Computed values

At the HSE06 hybrid DFT level, S on O's site next to Zr on Hf's site in monoclinic HfO2 [P21/c] (charge +1, spin 1/2, on the O site with 3 Hf at a mean 2.08 Å, about C1 symmetry, nucleus: O with 3 Hf at 2.06 to 2.23 Å and 1 S at 2.35 Å, 2.35 Å from the atom with the most spin) (remark: this charge is never the stable one) shows a local p-channel spin population (PAW-sphere projection) of 0.236 electrons. At the HSE06 hybrid DFT level, the (Al_Zr + N_O) complex in monoclinic ZrO2 (charge +3, spin 1/2, on the O site with 3 Zr at a mean 2.09 Å, about C1 symmetry, nucleus: O with 1 N at 1.30 Å and 2 Zr at 2.18 to 2.40 Å, 1.3 Å from the atom with the most spin) shows a local p-channel spin population (PAW-sphere projection) of 0.185 electrons. According to HSE06 hybrid DFT, the (F_O + Ga_Al) complex in α-Al2O3 [R-3c, no. 167] (charge 0, spin 1/2, about C1 symmetry, nucleus: O with 3 Al at 1.81 to 1.93 Å and 1 Ga at 2.25 Å, 2.25 Å from the atom with the most spin) (remark: this charge is never the stable one) has a local p-channel spin population (PAW-sphere projection) of 0.042 electrons. At the HSE06 hybrid DFT level, Li on Ga's site next to Zr on Ga's site in β-Ga2O3 [C2/m] (charge 0, spin 1/2, on the Ga site with 4 O at a mean 1.84 Å and the Ga site with 6 O at a mean 2.00 Å, about C1 symmetry, nucleus: O with 3 Ga at 1.85 to 2.00 Å, 2.49 Å from the atom with the most spin) shows a local p-channel spin population (PAW-sphere projection) of 0.119 electrons.